Calculated properties

formula	space group	theory	result
Ta$_{2}$Mo$_{11}$As$_{4}$ (tantalum molybdenum arsenide)	C2/m	r²SCAN	ρ 10.14 g/cm³; energy relative to competing phases 117 meV/atom; E$_{coh}$ per atom 5.36 eV per atom; total DOS at the Fermi energy 0.54 per eV per atom
TiNbAl$_{2}$ intermetallic	I4/mmm	r²SCAN	ρ 4.96 g/cm³; energy relative to competing phases -12 meV/atom; E$_{coh}$ per atom 5.01 eV per atom; total DOS at the Fermi energy 0.65 per eV per atom
SrLaAlGeO6	F-43m	r²SCAN	ρ 6.40 g/cm³; energy relative to competing phases 30 meV/atom; E$_{coh}$ per atom 6.07 eV per atom
CuInZrS$_{3}$ (copper indium zirconium sulfide)	Cmcm	r²SCAN+rVV10	ρ 4.92 g/cm³; energy relative to competing phases 24 meV/atom; E$_{coh}$ per atom 4.78 eV per atom
PdPtSe$_{2}$ (palladium platinum selenide)	Pmna	r²SCAN	ρ 8.77 g/cm³; E$_{coh}$ per atom 4.08 eV per atom; total DOS at the Fermi energy 0.095 per eV per atom
strontium gallium tantalate	I4/m	r²SCAN	ρ 7.05 g/cm³; energy relative to competing phases -36 meV/atom; E$_{coh}$ per atom 6.17 eV per atom
Ba24AuIn16P31	P1	r²SCAN	ρ 4.75 g/cm³; energy relative to competing phases 14 meV/atom
LiGdHg7Cd7Te8Se8	Pm	r²SCAN+rVV10	ρ 6.73 g/cm³; energy relative to competing phases 84 meV/atom; E$_{coh}$ per atom 2.47 eV per atom